When monoclinic LaAlGeO₅ [C2/c, #15] is calculated with r²SCAN, the orientationally averaged effective hole mass (harmonic average) is 2.703 m₀. We ran GAM on a 2D form of trigonal InSiTe₃ [P-31m, #162] (1 layer) and found that its orientationally averaged effective hole mass (harmonic average) is 0.341 m₀. We ran r²SCAN on Sr2SnTe3 [C2/c] and found that its orientationally averaged effective hole mass (harmonic average) is 0.660 m₀. When monoclinic NaLi₂Ca₆N₃Se₃ [C2/m, #12] is calculated with AK13, the orientationally averaged effective hole mass (harmonic average) is 0.663 m₀.